crystal, space group, method, remark, E_form [eV per atom]
rhombohedral Al5NAs4, "R3m, No. 160", r2SCAN, -, -0.55
rhombohedral Sn3SSe5, "R3, No. 146", LDA, doubtful: it includes the strain energy of another functional's geometry, -0.32
tetragonal TaCr7, "I4/mmm, No. 139", HSE06, "doubtful: a missing or small moment may come from starting with too little spin, or none", 0.96
hexagonal BiHBr2, "P63/mmc, No. 194", rVV10, -, -0.50
tetragonal PdNi2Al3, "P4/mmm, No. 123", OFR2, -, -0.72
rhombohedral Na2SnGeBr6, "R3, No. 146", r2SCAN, -, -1.24
GaBiTeSe, Cm, r2SCAN+SOC, doubtful: it includes the strain energy of another functional's geometry, -0.22
Ta3NbNi2, Fmm2, MACE-MPA-0 (machine-learned potential), -, -0.22
MgRu2B2, P4/mbm, MACE-MPA-0 (machine-learned potential), -, -0.30
rhombohedral BaPdInGa, "R3m, No. 160", r2SCAN+SOC, -, -0.61
orthorhombic La2Ga2O2Se3S, "Pmc21, No. 26", r2SCAN+D3(BJ), -, -2.10
Zr2GaN, R3m, PBEsol, -, -1.26
tetragonal InGa2AlAs4, "P-42m, No. 111", PBEsol, -, -0.30
YZn3Al2, P6/mmm, optB88-vdW, -, -0.23
PtZn2Ga, P4/mmm, PBEsol, -, -0.33
orthorhombic Ti2TaAl3, "Cmmm, No. 65", HSE06, -, -0.41
trigonal Mg2HgZn3Se6, "P3m1, No. 156", r2SCAN-L, doubtful: it includes the strain energy of another functional's geometry, -0.86
monoclinic Na2YBiSe4, "P2/m, No. 10", r2SCAN, -, -1.43
tetragonal La2InNiB2N2, "P-4m2, No. 115", HSE06, -, -0.81
monoclinic MgSc2HfN4, "P2/m, No. 10", r2SCAN, -, -1.91
trigonal PtTiTe3S, "P3m1, No. 156", rVV10, -, -0.63
orthorhombic In4NPAs2, "Amm2, No. 38", r2SCAN, -, -0.16
monoclinic ZrGe3S2Se6, "Pm, No. 6", LDA, -, -0.45
hexagonal Y2Cl3I3, "P-6, No. 174", SG4, doubtful: it includes the strain energy of another functional's geometry, -1.85